Simulation summary

Within r2SCAN, at 300 K with vibrations, Hf3MgN [Cmcm, no. 63] is found to have a mean atomic volume at room temperature (r²SCAN, lattice vibrations included) of 17.92 Å³ per atom.